formula	symmetry	theory	result	experimental value
AgI (silver monoiodide)	P6<sub>3</sub>/mmc, #194	r2SCAN+D4	minimum splitting between the top two valence bands near the VBM 0.00 eV; effective hole mass m<sub>h</sub>* along the direction of smallest mass 0.71 m_e; m<sub>h</sub>* along the heaviest direction 9.11 m_e; separation ΔE between the top valence band and the next lower band at the hole band edge 0.11 eV	-
Hg<sub>7</sub>Br<sub>4</sub>	C2/m, #12	r2SCAN+D4	minimum splitting between the top two valence bands near the VBM 0.78 eV; effective hole mass m<sub>h</sub>* along the direction of smallest mass 0.16 m_e; m<sub>h</sub>* along the heaviest direction 2.18 m_e; separation ΔE between the top valence band and the next lower band at the hole band edge 1.25 eV	-
ScOI	R-3m	r2SCAN+D4	minimum splitting between the top two valence bands near the VBM 0.00 eV; effective hole mass m<sub>h</sub>* along the direction of smallest mass 0.48 m_e; m<sub>h</sub>* along the heaviest direction 4.61 m_e; separation ΔE between the top valence band and the next lower band at the hole band edge 0.00 eV; average in-plane m<sub>h</sub>* 0.48 m_e	-
AgBiI<sub>4</sub> (silver tetraiodobismuthate)	P2/m, #10	r2SCAN+D4	minimum splitting between the top two valence bands near the VBM 0.41 eV; effective hole mass m<sub>h</sub>* along the direction of smallest mass 0.66 m_e; m<sub>h</sub>* along the heaviest direction 13.02 m_e; separation ΔE between the top valence band and the next lower band at the hole band edge 0.46 eV; average in-plane electron effective mass 0.35 m_e	-
rhombohedral copper monoiodide	R-3m, #166	r2SCAN+D4	minimum splitting between the top two valence bands near the VBM 0.00 eV; effective hole mass m<sub>h</sub>* along the direction of smallest mass 1.14 m_e; m<sub>h</sub>* along the heaviest direction 2.95 m_e; separation ΔE between the top valence band and the next lower band at the hole band edge 0.00 eV; average in-plane electron effective mass 0.30 m_e	CuI (γ, F-43m): hole mass = 1.4 m_e
Hf2Se3S3	Pm	r2SCAN+D4	minimum splitting between the top two valence bands near the VBM 0.23 eV; effective hole mass m<sub>h</sub>* along the direction of smallest mass 0.58 m_e; m<sub>h</sub>* along the heaviest direction 28.93 m_e; separation ΔE between the top valence band and the next lower band at the hole band edge 0.33 eV; average in-plane electron effective mass 0.19 m_e	-
MnBr<sub>2</sub> (manganous bromide)	I-42d, #122	r2SCAN+U	minimum splitting between the top two valence bands near the VBM 0.00 eV; effective hole mass m<sub>h</sub>* along the direction of smallest mass 3.22 m_e; m<sub>h</sub>* along the heaviest direction 5.60 m_e; separation ΔE between the top valence band and the next lower band at the hole band edge 0.13 eV	-
Hg<sub>2</sub>AgAsCl<sub>2</sub>	I-42d, #122	r2SCAN+D4	minimum splitting between the top two valence bands near the VBM 0.52 eV; effective hole mass m<sub>h</sub>* along the direction of smallest mass 1.50 m_e; m<sub>h</sub>* along the heaviest direction 1.53 m_e; separation ΔE between the top valence band and the next lower band at the hole band edge 0.61 eV	-
iron orthovanadate-IV	-	r2SCAN+U	minimum splitting between the top two valence bands near the VBM 0.16 eV; effective hole mass m<sub>h</sub>* along the direction of smallest mass 1.14 m_e; m<sub>h</sub>* along the heaviest direction 3.37 m_e; separation ΔE between the top valence band and the next lower band at the hole band edge 0.41 eV; energy separation between the CBM and the opposite-spin conduction band edge 0.00 eV; absolute VBM offset between spin channels 0.00 eV	-
demicheleite-(I) (bismuth thioiodide)	-	r2SCAN+D4	minimum splitting between the top two valence bands near the VBM 0.00 eV; effective hole mass m<sub>h</sub>* along the direction of smallest mass 0.97 m_e; m<sub>h</sub>* along the heaviest direction 1.94 m_e; separation ΔE between the top valence band and the next lower band at the hole band edge 0.12 eV; largest effective mass of either carrier type along any direction 1.94 m_e	-
ThNI (thorium nitride iodide)	P4/nmm, #129	r2SCAN+D4	minimum splitting between the top two valence bands near the VBM 0.00 eV; effective hole mass m<sub>h</sub>* along the direction of smallest mass 0.89 m_e; m<sub>h</sub>* along the heaviest direction 9.18 m_e; separation ΔE between the top valence band and the next lower band at the hole band edge 0.73 eV; average in-plane m<sub>h</sub>* 0.89 m_e	-
LiFeO<sub>2</sub> (lithium iron dioxide)	Fd-3m, #227	r2SCAN+U	minimum splitting between the top two valence bands near the VBM 0.00 eV; effective hole mass m<sub>h</sub>* along the direction of smallest mass 2.92 m_e; m<sub>h</sub>* along the heaviest direction 2.92 m_e; separation ΔE between the top valence band and the next lower band at the hole band edge 0.00 eV; energy separation between the CBM and the opposite-spin conduction band edge 3.77 eV; absolute VBM offset between spin channels 0.63 eV	-
Cd<sub>2</sub>SeCl<sub>2</sub>	P-3m1, #164	r2SCAN+D4	minimum splitting between the top two valence bands near the VBM 0.00 eV; effective hole mass m<sub>h</sub>* along the direction of smallest mass 0.88 m_e; separation ΔE between the top valence band and the next lower band at the hole band edge 0.00 eV; average in-plane electron effective mass 0.27 m_e	-
AgHgSI	Pmma	r2SCAN+D4	minimum splitting between the top two valence bands near the VBM 0.00 eV; effective hole mass m<sub>h</sub>* along the direction of smallest mass 0.83 m_e; m<sub>h</sub>* along the heaviest direction 5.58 m_e; separation ΔE between the top valence band and the next lower band at the hole band edge 0.29 eV	-
PtI<sub>2</sub> (platinous iodide)	Pnma, #62	r2SCAN+D4	minimum splitting between the top two valence bands near the VBM 0.00 eV; effective hole mass m<sub>h</sub>* along the direction of smallest mass 0.75 m_e; m<sub>h</sub>* along the heaviest direction 2.26 m_e; separation ΔE between the top valence band and the next lower band at the hole band edge 0.00 eV; limited electron density-of-states effective mass 3.03 m_e	-
CuAgLu<sub>2</sub>Se<sub>4</sub>	Pmn2<sub>1</sub>, #31	r2SCAN+D4	minimum splitting between the top two valence bands near the VBM 0.00 eV; effective hole mass m<sub>h</sub>* along the direction of smallest mass 0.47 m_e; m<sub>h</sub>* along the heaviest direction 1.72 m_e; separation ΔE between the top valence band and the next lower band at the hole band edge 0.07 eV; limited electron density-of-states effective mass 1.52 m_e	-